First-principles data

MgHfFe4 (F-43m) by PET-OMat-S (machine-learned potential) -> G$_H$ 79.74 GPa, E$_{Hill}$ 192.0 GPa, single-crystal elastic constant C11 198.1 GPa, single-crystal elastic constant C12 62.87 GPa, single-crystal elastic constant C44 89.03 GPa, Poisson's ratio (Voigt–Reuss–Hill average) 0.204
PtPdTe4 (P21/c) by rVV10 -> G$_H$ 25.06 GPa, E$_{Hill}$ 67.91 GPa, Poisson's ratio (Voigt–Reuss–Hill average) 0.355
tetragonal La$_4$P$_3$Se (I4/mmm) by SevenNet-0 (machine-learned potential) -> G$_H$ 30.97 GPa, E$_{Hill}$ 80.93 GPa, single-crystal elastic constant C11 136.1 GPa, single-crystal elastic constant C12 35.13 GPa, single-crystal elastic constant C13 36.20 GPa, single-crystal elastic constant C33 140.4 GPa
orthorhombic Ti$_3$NbN$_2$ (Imm2) by PBEsol -> G$_H$ 91.36 GPa, E$_{Hill}$ 238.5 GPa, direction-averaged Drude plasma frequency 3.245 eV, direction-averaged resistivity scaling figure of merit (ρ$_{0λ}$) 15.19 10⁻¹⁶ Ω m², Poisson's ratio (Voigt–Reuss–Hill average) 0.305, polycrystalline longitudinal elastic wave velocity v$_l$ 7.493 km/s
In2Ga4PSb5 (P3m1) by SevenNet-l3i5+D3(BJ) (machine-learned potential) -> G$_H$ 17.26 GPa, E$_{Hill}$ 45.61 GPa, single-crystal elastic constant C11 63.93 GPa, single-crystal elastic constant C12 29.25 GPa, single-crystal elastic constant C13 28.53 GPa, single-crystal elastic constant C33 84.17 GPa
HfNb3C4 (Pm-3m) by SevenNet-0 (machine-learned potential) -> G$_H$ 144.8 GPa, E$_{Hill}$ 372.5 GPa, single-crystal elastic constant C11 581.0 GPa, single-crystal elastic constant C12 145.8 GPa, single-crystal elastic constant C44 109.6 GPa, Poisson's ratio (Voigt–Reuss–Hill average) 0.287
tetragonal RhCu$_4$ (I4/m) by MACE-MPA-0 (machine-learned potential) -> G$_H$ 51.73 GPa, E$_{Hill}$ 139.4 GPa, single-crystal elastic constant C11 208.6 GPa, single-crystal elastic constant C12 116.4 GPa, single-crystal elastic constant C13 134.0 GPa, single-crystal elastic constant C33 183.6 GPa
chalcopyrite CuGaSe$_2$ by PBEsol -> G$_H$ 30.73 GPa, E$_{Hill}$ 80.51 GPa, single-crystal elastic constant C11 96.46 GPa, single-crystal elastic constant C12 58.01 GPa, single-crystal elastic constant C13 57.89 GPa, single-crystal elastic constant C33 95.61 GPa
BaSeI (Immm) by PBEsol -> G$_H$ 7.02 GPa, E$_{Hill}$ 18.84 GPa, Poisson's ratio (Voigt–Reuss–Hill average) 0.343, polycrystalline longitudinal elastic wave velocity v$_l$ 2.460 km/s, transverse sound velocity v$_t$ of the polycrystalline aggregate 1.204 km/s
tetragonal La$_2$CaAl (P4/mmm) by MACE-MPA-0 (machine-learned potential) -> G$_H$ 12.91 GPa, E$_{Hill}$ 33.72 GPa, single-crystal elastic constant C11 47.82 GPa, single-crystal elastic constant C12 11.24 GPa, single-crystal elastic constant C13 26.90 GPa, single-crystal elastic constant C33 35.90 GPa
trigonal In$_6$P$_2$As$_3$Sb (P3m1) by PET-MAD-S 1.6 (machine-learned potential) -> G$_H$ 25.68 GPa, E$_{Hill}$ 66.87 GPa, single-crystal elastic constant C11 91.43 GPa, single-crystal elastic constant C12 41.35 GPa, single-crystal elastic constant C13 32.35 GPa, single-crystal elastic constant C33 111.8 GPa
orthorhombic LaY$_3$Se$_6$ (Fdd2) by PET-OMAD-S (machine-learned potential) -> G$_H$ 18.36 GPa, E$_{Hill}$ 47.08 GPa, max. Γ phonon freq. (computed cell) 237.9 cm^-1, formation energy referenced to the Fddd phases of La$_2$Se$_3$ and Y$_2$Se$_3$ 20.89 meV atom⁻¹, Poisson's ratio (Voigt–Reuss–Hill average) 0.283, polycrystalline longitudinal elastic wave velocity v$_l$ 3.483 km/s
trigonal Te$_4$As$_3$PI$_4$ (P3m1) by PET-OMat-S+D3(BJ) (machine-learned potential) -> G$_H$ 12.55 GPa, E$_{Hill}$ 31.44 GPa, single-crystal elastic constant C11 57.44 GPa, single-crystal elastic constant C12 15.13 GPa, single-crystal elastic constant C13 6.68 GPa, single-crystal elastic constant C33 30.31 GPa
monoclinic ordered Ga$_{0.25}$Al$_{0.75}$Sb (Cm) by PET-OMAD-S (machine-learned potential) -> G$_H$ 26.39 GPa, E$_{Hill}$ 67.36 GPa, Poisson's ratio (Voigt–Reuss–Hill average) 0.276, theoretical Vickers hardness (H$_v$, empirical model) 3.985 GPa, polycrystalline longitudinal elastic wave velocity v$_l$ 4.322 km/s, transverse sound velocity v$_t$ of the polycrystalline aggregate 2.404 km/s
tetragonal TiMoCu (P4/nmm) by PET-MAD-S 1.6 (machine-learned potential) -> G$_H$ 73.76 GPa, E$_{Hill}$ 190.6 GPa, single-crystal elastic constant C11 229.7 GPa, single-crystal elastic constant C12 128.9 GPa, single-crystal elastic constant C13 98.26 GPa, single-crystal elastic constant C33 261.6 GPa
hcp Ca (P63/mmc) by PET-OMAD-S (machine-learned potential) -> G$_H$ 7.95 GPa, E$_{Hill}$ 20.78 GPa, single-crystal elastic constant C11 28.63 GPa, single-crystal elastic constant C12 16.17 GPa, single-crystal elastic constant C13 8.46 GPa, single-crystal elastic constant C33 37.51 GPa; vs measured: Ca (Fm-3m): shear modulus = 7.85 GPa (348 K); Ca (fcc, Fm-3m): Young's modulus = 20 GPa
hexagonal HfTaCSb (P6$_3$mc) by PET-OMat-S (machine-learned potential) -> G$_H$ 76.61 GPa, E$_{Hill}$ 198.6 GPa, single-crystal elastic constant C11 238.6 GPa, single-crystal elastic constant C12 90.88 GPa, single-crystal elastic constant C13 143.7 GPa, single-crystal elastic constant C33 237.0 GPa
orthorhombic Ba$_2$CaF$_6$ (Immm) by SevenNet-0 (machine-learned potential) -> G$_H$ 11.85 GPa, E$_{Hill}$ 33.14 GPa, Poisson's ratio (Voigt–Reuss–Hill average) 0.399, polycrystalline longitudinal elastic wave velocity v$_l$ 4.043 km/s, transverse sound velocity v$_t$ of the polycrystalline aggregate 1.659 km/s, Debye temperature (elastic) 211.8 K
orthorhombic Cd$_2$TiSe$_2$S$_2$ (Fmm2) by PBEsol -> G$_H$ 11.29 GPa, E$_{Hill}$ 29.52 GPa, Poisson's ratio (Voigt–Reuss–Hill average) 0.307, polycrystalline longitudinal elastic wave velocity v$_l$ 3.015 km/s, transverse sound velocity v$_t$ of the polycrystalline aggregate 1.590 km/s
KRb3Br4F4 (Amm2) by SevenNet-l3i5 (machine-learned potential) -> G$_H$ 6.94 GPa, E$_{Hill}$ 18.44 GPa, max. Γ phonon freq. (computed cell) 293.0 cm^-1, Poisson's ratio (Voigt–Reuss–Hill average) 0.329, polycrystalline longitudinal elastic wave velocity v$_l$ 2.818 km/s, transverse sound velocity v$_t$ of the polycrystalline aggregate 1.423 km/s
In3BSbAs3 (Amm2) by PET-OMat-S (machine-learned potential) -> G$_H$ 28.60 GPa, E$_{Hill}$ 72.86 GPa, Poisson's ratio (Voigt–Reuss–Hill average) 0.274, theoretical Vickers hardness (H$_v$, empirical model) 4.319 GPa, polycrystalline longitudinal elastic wave velocity v$_l$ 4.096 km/s, transverse sound velocity v$_t$ of the polycrystalline aggregate 2.287 km/s
tetragonal NbAlC (P4/nmm) by PET-MAD-S 1.6 (machine-learned potential) (remark: doubtful: the cell is unstable against strain in DFT) -> G$_H$ 88.91 GPa, E$_{Hill}$ 230.7 GPa, single-crystal elastic constant C11 315.2 GPa, single-crystal elastic constant C12 200.8 GPa, single-crystal elastic constant C13 124.1 GPa, single-crystal elastic constant C33 233.5 GPa
orthorhombic Ti$_2$ZnGe$_3$ (Amm2) by PET-OMAD-S (machine-learned potential) -> G$_H$ 74.85 GPa, E$_{Hill}$ 184.5 GPa, Poisson's ratio (Voigt–Reuss–Hill average) 0.233, polycrystalline longitudinal elastic wave velocity v$_l$ 5.602 km/s, transverse sound velocity v$_t$ of the polycrystalline aggregate 3.307 km/s, Debye temperature (elastic) 439.2 K
Ca3YLu2Ni6 (Cmmm) by PET-OMat-S (machine-learned potential) -> G$_H$ 28.11 GPa, E$_{Hill}$ 72.93 GPa, Poisson's ratio (Voigt–Reuss–Hill average) 0.297, polycrystalline longitudinal elastic wave velocity v$_l$ 3.868 km/s, transverse sound velocity v$_t$ of the polycrystalline aggregate 2.078 km/s, Debye temperature (elastic) 257.2 K